Hf$_6$CN$_5$ (C2/m), isolated Ho solute atom / r2SCAN meta-GGA / heat of solution of holmium on the hafnium sublattice: -2.23 eV / heat of solution of holmium on the hafnium sublattice at the solubility limit: 0.31 eV / change in supercell volume on replacing one hafnium atom with holmium: 4.2 Å³